{"compound": "CaMg14TiO16", "space_group": "P4/mmm", "method": "r2SCAN+U", "hole mass (along c) [m_e]": 19}
{"compound": "Na2TlTaO4", "space_group": "I-42m", "method": "r²SCAN", "hole mass (in the ab plane) [m_e]": 3.3, "hole mass (along c) [m_e]": 1.7}
{"compound": "Cs4OBrF", "space_group": "P21/m", "method": "r2SCAN+rVV10", "hole mass (along b) [m_e]": 6.5, "hole mass (at 18° from the normal to the bc plane) [m_e]": 22}
{"compound": "Ba2YAlO5", "space_group": "P21/c", "method": "r²SCAN", "hole mass (along b) [m_e]": 2.5, "hole mass (at 5° from c) [m_e]": 9.9, "hole mass (at 5° from the normal to the bc plane) [m_e]": 26}
{"compound": "Ho3GaO6", "space_group": "Cmc21", "method": "r²SCAN", "hole mass (along c) [m_e]": 0.81, "hole mass (along b) [m_e]": 9.1, "hole mass (along a) [m_e]": 13}
{"compound": "Na4SrSi2Te6", "space_group": "C2", "method": "r2SCAN+rVV10", "hole mass (along b) [m_e]": 1.4, "hole mass (at 4° from the normal to the bc plane) [m_e]": 1.7, "hole mass (at 4° from c) [m_e]": 3.5}
{"compound": "Sr(VO)2(PO4)2·4H2O", "space_group": "Cc", "method": "r2SCAN+U", "hole mass (along b) [m_e]": 3.3, "hole mass (along a) [m_e]": 3.4}
{"compound": "CsYTe4", "space_group": "P4/nbm", "method": "r2SCAN+rVV10", "hole mass (in the ab plane) [m_e]": 0.26}